DFT results

When a surface Zr atom (bonded to 6 O, and to O of the adsorbate; 1.6 Å below the adsorbate-free surface's top heavy atom) beside intact adsorbed N2O on hydroxylated monoclinic ZrO2(-111) surface (4.5 bridging OH/nm²) (0.75 nm⁻² coverage) is calculated with HSE06 ΔSCF on r²SCAN+rVV10 geometries (remark: its lab check passed, but had no case like this; its calibration, in a metal, may not carry over; less sure for a transition metal in a compound), the BE(Zr 3d5/2) relative to E_vac of the surface prior to adsorption (single-line experimental calibration) is 185.93 eV.